formula & symmetry & method & electron band mass [m0] \\
\hline
orthorhombic Ca2OF2 & #65 & GLLB-SC & 0.66 \\